DFT results

Task: estimate the r2SCAN result for Cs2KAlCl6 (space group Fm-3m) (on the lattice of Cs2KScCl6).
Answer: computed direct gap Eg,dir 5.171 eV